crystal, space group, functional, remark, result
tetragonal Sr3STe2, "I4/mmm, tetragonal", PBEsol+D3, doubtful, m_e* 0.38 mₑ
triclinic RbAlBrCl5, "P1, triclinic", DFT (r2SCAN), -, "highest phonon frequency at q = 0 for the cell used in the calculation 504.8 cm-1; E_mix (ref. RbAlBr6 and RbAlCl6, both P1) -55.93 meV/atom"